DFT results

At the HSE06@PBE level, a GeSi₂N₄(010) slab (P2₁/m) (5.9 Å film) shows an electron affinity (EA) of 4.20 eV.

At the HSE06@PBE level, a 2D sheet of Janus SnSSe (P3m1) (5 layers) shows a theoretical minimum direct band gap of 1.288 eV.